3C-silicon carbide in #216, pair made of a P atom occupying a Si lattice site and an O atom occupying a C lattice site; hybrid DFT (HSE06) (remark: shallow levels aren't counted); most positive stable charge state: 3 e; lower limit of the stable charge-state range: 1 e